Computed values

1. Al2B3P4Sb (R3m): vdW-DF-cx calculated direct band gap 0.937 eV
2. SiGe (Pmma): EV93 calculated direct band gap 0.923 eV